amorphous Ga-Zn mixed oxide with a molar Ga-to-Zn ratio of 2:1, O atom (neighbours Ga at 1.86 Å (which has 4 O), Ga at 1.87 Å (4 O), Zn at 1.98 Å (4 O); 2.4 Å from the defect) at an O vacancy (charge +2; the missing O was bonded to 2 Ga and 1 Zn; nearest metals Zn at 1.7 Å, Ga at 2.2 Å, Ga at 2.6 Å, Ga at 3.1 Å and Zn at 3.1 Å), smeared by 1 eV, energy axis anchored to the peak position measured for ZnO by r2SCAN with half a core hole (remark: such values missed their lab check; a learned potential made the glass; includes a lasting rearrangement of the glass) → E_onset (O K-edge, σ = 0.25 Mb) 532.94 eV, O K-edge XAS intensity-weighted average energy (IWAE, 528–548 eV) 538.84 eV, position of the only O K-edge absorption peak 535.5 eV
InGaZnO₄ in a low-density amorphous state at 5.24 g/cm³, O atom (neighbours Ga at 1.86 Å (which has 4 O), Ga at 1.90 Å (4 O), Zn at 2.03 Å (4 O), Zn at 2.27 Å (4 O)), quenched, defect-free, sample ID 7, 1 eV broadening applied, energy calibrant: measured ZnO peak by LAK with a full core hole on r2SCAN geometries (remark: such values missed their lab check; a learned potential made the glass) → E_onset (O K-edge, σ = 0.25 Mb) 532.86 eV, O K-edge XAS intensity-weighted average energy (IWAE, 528–548 eV) 538.55 eV, 1st peak energy in O K-XANES (of 3 peaks) 535.4 eV, energy of the 2nd of 3 peaks in the O K-edge XANES 538.0 eV, O K-edge absorption peak energy (3rd of 3 peaks) 546.3 eV